Task: estimate the rev-vdW-DF2//r2SCAN+rVV10 result for the reaction C3H9Si* + H2O → C3H10OSi + H* at a full inhibitor layer of (diethylamino)trimethylsilane (bound by SiMe3(NEt2) + H* → SiC3H9* + C4H11N; 2.5 per nm²) on amorphous HfO2 with 6.7×10¹⁴ OH/cm² (1.19 nm² of surface per supercell) (remark: r2SCAN+rVV10 missed its lab check on layers' densities and losses; one patch of a glass that a learned potential made).
Answer: E_TS − E_IS, with the adsorbed state as initial state (IS) 1.98 eV, saddle-point energy relative to the isolated reactants 1.20 eV, reaction energy before product desorption, relative to the separated reactants -0.35 eV, reaction energy from the separated reactants to the separated products 0.38 eV and E_des of the gaseous product 0.72 eV

Task: estimate the HSE06-D3(BJ)//r2SCAN+rVV10 result for the reaction O-Hf(OMe)3* → O-HfH(OMe)2* + H2C=O (β-hydride elimination; following O-H* + Hf(OMe)4 → O-Hf(OMe)3* + MeOH; the grafted Hf is bonded to one O and one OH of the surface) on α-cristobalite SiO2(101) surface with a single-silanol density of 4.9 nm⁻² (slab model with a 1.63 nm² lateral cell) (remark: not checked against measurements; the saddle may be that of another motion).
Answer: forward reaction barrier, E_a,fwd 2.58 eV, reverse barrier from the adsorbed products 0.15 eV and overall barrier height, largest energy difference between any state and a later, higher one, counting desorption 3.07 eV